a Si dangling bond back-bonded to two O atoms and one Si atom near the SiO2/Si0.75Ge0.25(110) interface (Si0.75Ge0.25 strained to Si) (1.4 Å into the amorphous SiO2 from interface 1, total charge 0, reaction: Si• + H2S → Si-SH + H) was studied in HSE06 hybrid DFT (remark: one path at one site in one model; the bonds that change differ from those named; the released atom ends up bonded, not free; an end point may not be fully relaxed; more than one step, with one saddle converged; not checked against measurements), where its ETS − E(DB⁰) − E(H2S, gas) equals 1.06 eV.